Compound	Space group	Functional	Volume [A^3/atom]
BeSiP2	Pca2_1	r2SCAN	16.7
Ca2YFe3O9	P2_1/c	r²SCAN+U	10.9
CoScTe	F-43m	r2SCAN	18.2
TlPb2Mg2V3O12	I4_1/acd	r²SCAN+U	13.5
ScHf3C4	R-3m	r2SCAN	12.6
RhSbSe	Pmn2_1	r2SCAN	20.8
ordered WSe0.5S1.5	P-6m2	HSE06+D3	17.3
Ba2PbSe	Cmcm	r²SCAN+rVV10	38.8
WSeS	Cm	r²SCAN+rVV10	19.4
Fe6Ga2GeAsTe6	P3m1	r2SCAN	23.1
MgSi2C2	R-3m	r2SCAN	11.3
AgPdCrO4	Pnma	r²SCAN+U	10.8
RhAl3	P6_3/mmc	r2SCAN	15.2
GaSbSe	P2/m	r²SCAN+rVV10	27.1
Cu3In	Fm-3m	r²SCAN+rVV10	13.6
Sr3Co4Ge4	I-43m	r2SCAN	19.1